formula, symmetry, method, remark, result
Li3Ba6I14, "P3, No. 143", r2SCAN+rVV10, -, N(E_F) with SOC 0.22 per eV per atom
PbMoBr6, "C2/m, No. 12", r2SCAN+U+rVV10, -, nearest-neighbour bond length d(Mo–Br) 2.61 Å; nearest-neighbour bond length d(Pb–Br) 2.91 Å
LiZn2Mn3O8, "C2/m, No. 12", r2SCAN+U, -, effective DOS N_v (T = 300 K) 3.8e+19 cm^-3; E(VB) − E(VB−1) in the spin channel of the valence-band maximum 0.86 eV; energy separation between the spin-up and spin-down valence-band maxima 1.20 eV
Ba4MgAg3, "Pmm2, No. 25", DFT (r2SCAN), -, reflectance at 450 nm 46 %; reflectance at 550 nm 55 %; reflectance at 633 nm 61 %; reflectance at 650 nm 62 %
RbCdUBr6, "P-31c, No. 163", r2SCAN+U, -, energy separation between the spin-up and spin-down valence band maxima 2.40 eV; spin splitting between the conduction band edges 0.08 eV
V4MnRu3, P4/mmm, DFT (r2SCAN), -, principal component of the electric field gradient at the manganese site 0.03 ×10²¹ V/m²
Ba2Au5Si2, "P4/mmm, No. 123", DFT (r2SCAN), -, spectral width of the indefinite-permittivity range 0.00 eV; average interband contribution to Im(ε) in the 800–2500 nm range 20
C16H14N4NiO6S4, "P-1, No. 2", r2SCAN+rVV10, -, Bader volume averaged over Ni sites 12.3 Å³; Bader volume averaged over C sites 9.5 Å³; Bader volume averaged over O sites 16.9 Å³; Bader volume averaged over N sites 13.3 Å³; Bader volume averaged over H sites 4.4 Å³; Bader volume averaged over S sites 27.0 Å³
La2Pd2Pt, "Immm, No. 71", DFT (r2SCAN), -, La 5d orbital occupancy per atom 2.1; occupied La 5d band centre relative to E_F -2.59 eV; La 4f orbital occupancy per atom 0.2; occupied La 4f band centre relative to E_F -2.46 eV; Pd 4d orbital occupancy per atom 9.2; occupied Pd 4d band centre relative to E_F -3.19 eV
ZrCoNi2, "P4/mmm, No. 123", DFT (r2SCAN), -, reflectance at 450 nm 60 %; reflectance at 550 nm 67 %; reflectance at 633 nm 64 %; reflectance at 650 nm 63 %
Zr9Zn4O3, "P63/mmc, No. 194", DFT (r2SCAN), "metallic, and in good metals electrons carry most of the heat", B/G ratio 1.96; P-wave velocity V_P 5.65 km s⁻¹; transverse sound velocity 3.11 km s⁻¹; mean sound speed 3.47 km s⁻¹; Θ_D 405 K; minimal lattice thermal conductivity (k_min) 1.0 W m⁻¹ K⁻¹
K2BaBr6, "P-1, No. 2", r2SCAN+rVV10, -, effective electron mass at 18° to the [1−10] direction 2.8 m0; effective electron mass at 13° to the [110] direction 15 m0; electron effective mass at 6° from c* 47 m0
Ba2GeSb4S10, "P42/mbc, No. 135", r2SCAN+rVV10, -, nearest-neighbour bond length d(Ge–S) 2.21 Å; nearest-neighbour bond length d(Sb–S) 2.45 Å; nearest-neighbour bond length d(Ba–S) 3.26 Å
Zr2MnAg, "P4/mmm, No. 123", DFT (r2SCAN), -, nearest-neighbour bond length d(Zr–Mn) 2.91 Å; nearest-neighbour bond length d(Zr–Ag) 3.06 Å
Cu2MgSiSe3S, Cm, DFT (r2SCAN), -, C11 116 GPa; C12 41.2 GPa; C13 58.2 GPa; C22 116 GPa; C23 55.7 GPa; C33 87.2 GPa
PdCu4Ge, C2/m, DFT (r2SCAN), -, nearest-neighbour bond length d(Cu–Ge) 2.50 Å; first-neighbor distance r(Cu–Cu) 2.53 Å; nearest-neighbour bond length d(Pd–Ge) 2.55 Å
PdPtIn, "C2/m, No. 12", DFT (r2SCAN), -, worst-axis ρ_0λ 24.5 ×10⁻¹⁶ Ω m²
ZrTi2NiPd3As4, "Pm, No. 6", DFT (r2SCAN), -, average volume per atom 16.7 Å³/atom
SrAl4Te7, "Pmn21, No. 31", r2SCAN+rVV10, -, C11 36.5 GPa; C12 12.5 GPa; C13 5.9 GPa; C22 44.5 GPa; C23 2.8 GPa; C33 39.8 GPa
NiPd12Cu6, "R-3, No. 148", DFT (r2SCAN), -, Ni atomic magnetic moment μ(Ni) 1.23 Bohr magnetons
C15H9N, "Fdd2, No. 43", r2SCAN+rVV10, -, C11 12.6 GPa; C12 7.6 GPa; C13 5.5 GPa; C22 20.8 GPa; C23 0.9 GPa; C33 120 GPa
ScTiGe4, "Amm2, No. 38", DFT (r2SCAN), -, first-neighbor distance r(Ge–Ge) 2.53 Å; nearest-neighbour bond length d(Ti–Ge) 2.71 Å; nearest-neighbour bond length d(Sc–Ge) 2.75 Å
Ti6Ir7Ga16, "Fm-3m, No. 225", DFT (r2SCAN), -, Ga 4p orbital occupancy per atom 2.2; occupied Ga 4p band centre relative to E_F -3.99 eV
La2MgCoSb, "P4/mmm, No. 123", r2SCAN+rVV10, -, reflectance at 450 nm 51 %; reflectance at 550 nm 45 %; reflectance at 633 nm 40 %; reflectance at 650 nm 39 %
SrMg2AuSi, I4mm, DFT (r2SCAN), -, average volume per atom 22.9 Å³/atom
RuAs3O9, "P-1, No. 2", DFT (r2SCAN), -, B/G ratio 0.97; P-wave velocity V_P 3.62 km s⁻¹; transverse sound velocity 2.39 km s⁻¹; mean sound speed 2.62 km s⁻¹; Θ_D 310 K; minimal lattice thermal conductivity (k_min) 0.74 W m⁻¹ K⁻¹
Bi2MgSe4, R-3m, r2SCAN+rVV10, -, Bi 6s orbital occupancy per atom 2.0; occupied Bi 6s band center relative to the valence band maximum -10.52 eV; Bi 6p orbital occupancy per atom 2.3; Se 4p orbital occupancy per atom 4.7; occupied Se 4p band center relative to the valence band maximum -2.57 eV
Zr4SiN2, Cmcm, DFT (r2SCAN), -, K_0 185 GPa
La3RuAg2, "Immm, No. 71", DFT (r2SCAN), -, Bader volume averaged over La sites 25.1 Å³; Bader volume averaged over Ru sites 31.1 Å³; Bader volume averaged over Ag sites 33.7 Å³
Mg30CrTiO32, "P4/mmm, No. 123", r2SCAN+U, -, CBM effective mass 26.00 m0
Ca2ZnAs2, "Ibam, No. 72", DFT (r2SCAN), -, ΔE_hull 37 meV atom⁻¹; E_coh 3.40 eV/atom; density ρ 4.14 g/cm³
Mg2Co2Si, P4/mbm, DFT (r2SCAN), -, plasma frequency 1.82 eV; root-mean-square Fermi velocity 1.62 ×10⁵ m/s; electrical resistivity times electron MFP 27.8 ×10⁻¹⁶ Ω m²; minimum unscreened plasma frequency 1.43 eV; largest principal plasma frequency 1.98 eV; ρλ product along the best axis 23.2 ×10⁻¹⁶ Ω m²